Computed values

monoclinic AlAu (space group P2₁/m), C-vacancy pair (Cᵢ–Va_Al), 2e-site Al vacancy, first neighbor Au at 2.59 Å, β of 92° | PBEsol + defect scattering theory (remark: not checked against measurements; may depend on the cell's size; only metastable, as the same atoms are lower as a pair) | residual resistivity in the dilute limit (averaged over directions) 38.9 μΩ cm per at.%
Si₂N₂O, recoiling N atom, 200-atom sinoite supercell with a > b > c at 0 K, struck atom 3-fold coordinated by Si, momentum along [0.24 -0.08 -1], at 35° to the direction of a bonded atom, initial line of flight passing 1.0 Å from the Si atom 1.4 Å ahead | r2SCAN molecular dynamics (remark: not checked against measurements) | energy stored in the relaxed damage (after a recoil of 20.6 eV) 2.23 eV | energy stored in the relaxed damage (after a recoil of 22.6 eV) 2.23 eV | energy stored in the relaxed damage (after a recoil of 24.8 eV) 10.51 eV
BN (space group F-43m), Si on B's site next to a vacancy of B, charge +1, spin 3/2, about Cs symmetry, nucleus: N with 3 B at 1.52 to 1.53 Å, 2.85 Å from the atom with the most spin, mean of 2 alike | HSE06 hybrid DFT | net p spin on the atom (in its PAW sphere) 0.491 electrons
OH-terminated bixbyite Y₂O₃(111) with a bridging OH density of 3.1 nm⁻², surface O atom (bonded to H and 3 Y; 0.3 Å below the adsorbate-free surface's top heavy atom) beside reacted SiMe3Cl (split into C3H9Si (on O) and Cl (on Y)), coverage = 0.52/nm2 | r2SCAN+rVV10 (remark: other products may be lower) | bond length O-H 0.96 Å | shortest bond length O-Y 2.38 Å | longest bond length O-Y 2.46 Å
CH3 adsorbed on Si-terminated tetragonal WSi2(112) precovered with 4.0 N(CH3)2 per nm², 1.24 nm² cell | rev-vdW-DF2 | net Bader charge on the adsorbate -0.65 e | work function change on adsorption -0.02 eV | highest harmonic wavenumber of the adsorbate 3042 cm-1
rutile-structured TiO₂ with Ti-site co-substitution of 3 Ta and 1 Li per 16-f.u. supercell, most stable configuration found, cell and ions fully relaxed, Cm symmetry | DFT-LDA (remark: not checked against measurements; the rutile cell can't hold a distortion that may lower it) | calculated band gap 1.85 eV
shorted metal/Zn₀.₆₇Mg₀.₃₃O/metal structure ((0001)-oriented wurtzite film, Ti(0001) electrodes), single-domain film of 8 cation layers, zigzag-chain ordering of the minority cation, hcp Ti coherently strained to the film | RPBE on r2SCAN+rVV10 geometries (remark: the same calculation in HSE06 missed its lab check; an electrode reconstructed; an interface reacted; a band edge is near the Fermi level in r2SCAN+rVV10, so carriers may spill into the film) | electron barrier (interface that the polarization points away from) -0.53 eV | electron barrier (interface that the polarization points toward) -0.30 eV | hole barrier (interface that the polarization points away from) 2.36 eV | hole barrier (interface that the polarization points toward) 2.13 eV
free-standing La₂O₃ (101̄1) thin film of 6 cation layers (hexagonal, P-3m1), indexed using lattice parameters 3.9, 3.9 and 6.1 Å, 2×1 simulation cell, 5 H₂O per 55 Å² added to each of the two surfaces | r2SCAN+rVV10 (remark: this method missed its lab check) | surface energy (mean of both faces, relative to the crystal and free H2O at 0 K) -0.90 J/m2 | energy change from the bare film (per H2O taken up, negative if favorable) -1.637 eV